Computed values

Within r2SCAN on HSE06 geometries, In_P in zinc-blende InP (F-43m, No. 216) (+3 charge state, S = 1/2, symmetry close to Cs) (remark: this charge is never the stable one) is found to have a net spin on all the In atoms of 0.61 electrons and a net spin on all the P atoms of 0.39 electrons.